Q: What does PBE0-D3(BJ)/SMD//B3LYP-D4 give for the aqueous-phase oxidation, with HO₂⁻ as the oxidant, of the germanium–silicon bond in the Ge(OSiH₃)(SiH₃)₂-SiH₃ cluster used to model SiGe under its native oxide (alternative path (not the lowest found) via multi-step oxidation, 3 extra explicit waters, 1 M etchant) (remark: this method missed its lab check; the vibrations don't confirm a saddle; ωB97M-V's barriers for Ge and SiGe are far above those from measured etch rates)?
A: The effective activation Gibbs energy at 25 °C (maximum rise above the lowest preceding minimum, reactants included) is 32.6 kJ/mol.